Calculated properties

| Compound | Space group | Theory | Result |
|---|---|---|---|
| Ca$_6$CrN$_5$ | P6$_3$/mcm | r2SCAN | mean Bader charge on calcium atoms 1.42 e; mean Bader charge on chromium atoms 0.88 e; mean Bader charge on nitrogen atoms -1.88 e |
| Ca$_2$La$_3$Sb$_3$ | P6$_3$/mcm | r²SCAN+rVV10 | shear elastic modulus 29.7 GPa; E 74.6 GPa; ν 0.26; ρ 5.66 g/cm3; bulk modulus −V(∂P/∂V) 50.7 GPa; A$_U$ 0.28 |